a-Si3N4 with 4.3 NH2/nm² and 4.3 NH/nm², etch step (*N)SiF3 + HF(g) + NH3(g) → *NH + NH3(g) + SiF4(g) (HF breaking the last Si-N back bond, with NH3 as the proton's relay; once the site has reacted with 2 HF), four-coordinate Si site, Si-F = 1.58/1.58/1.58 Å and Si-N = 1.67 Å in the initial state, 1.67 Å bond dissociates, 1.16 nm² periodic cell by r²SCAN+rVV10 (remark: its edge-sharing tetrahedra may be unusually reactive; one patch of a glass that a learned potential made; one site of one small amorphous model; the surface is metastable, as it has a lower form) → bond length d_N–H in the product for the bond formed in the reaction 1.01 Å